Sc3As2 (Pnma)
functional: r²SCAN
mean ε2 over 800–2500 nm (interband only, no Drude term): 17

Sr4TlSn3 (Pmm2)
functional: r²SCAN
mean ε2 over 800–2500 nm (interband only, no Drude term): 8.4

Ba2NiPd (R3m)
functional: r²SCAN+rVV10
mean ε2 over 800–2500 nm (interband only, no Drude term): 19

Ni2Ta9Se6 (P-62m)
functional: r²SCAN
mean ε2 over 800–2500 nm (interband only, no Drude term): 26

Pd4S (P-421c)
functional: r²SCAN
mean ε2 over 800–2500 nm (interband only, no Drude term): 40

Ti2Rh2Cu2InAl (P-4m2)
functional: r²SCAN
mean ε2 over 800–2500 nm (interband only, no Drude term): 24

Sr3Pt7Au2 (R-3m)
functional: r²SCAN
mean ε2 over 800–2500 nm (interband only, no Drude term): 33

ScTa2NbC4 (P2/m)
functional: r²SCAN
mean ε2 over 800–2500 nm (interband only, no Drude term): 16

Sc3AuO (I4/mcm)
functional: r²SCAN
mean ε2 over 800–2500 nm (interband only, no Drude term): 21

V2MnAl (Immm)
functional: r²SCAN
mean ε2 over 800–2500 nm (interband only, no Drude term): 23

Y2W2C3 (C2/m)
functional: r²SCAN
mean ε2 over 800–2500 nm (interband only, no Drude term): 25

Sc4Co2CuGa (R-3m)
functional: r²SCAN
mean ε2 over 800–2500 nm (interband only, no Drude term): 30

Y2Rh2Pd (P4/mbm)
functional: r²SCAN
mean ε2 over 800–2500 nm (interband only, no Drude term): 32

Hf6ZnBi2 (P-62m)
functional: r²SCAN
mean ε2 over 800–2500 nm (interband only, no Drude term): 27

Sc6C2Bi3 (I4/mmm)
functional: r²SCAN
mean ε2 over 800–2500 nm (interband only, no Drude term): 15

Tb2Tl (Pmmn)
functional: r²SCAN
mean ε2 over 800–2500 nm (interband only, no Drude term): 31

Fe4Pt5Al (P4/mmm)
functional: r²SCAN
mean ε2 over 800–2500 nm (interband only, no Drude term): 24

Sn4As3P (P4/mmm)
functional: r²SCAN
mean ε2 over 800–2500 nm (interband only, no Drude term): 4.0

Lu6FeSb2 (P-62m)
functional: r²SCAN
mean ε2 over 800–2500 nm (interband only, no Drude term): 28

MnNiIrGa (I-4m2)
functional: r²SCAN
mean ε2 over 800–2500 nm (interband only, no Drude term): 36

Y3RhAg2 (P-3m1)
functional: r²SCAN
mean ε2 over 800–2500 nm (interband only, no Drude term): 23

Ca5Ag2Bi5 (C2/m)
functional: r²SCAN+rVV10
mean ε2 over 800–2500 nm (interband only, no Drude term): 12

La2Pd6BSb (R-3m)
functional: r²SCAN
mean ε2 over 800–2500 nm (interband only, no Drude term): 30

NbCuP2 (Pnma)
functional: r²SCAN
mean ε2 over 800–2500 nm (interband only, no Drude term): 34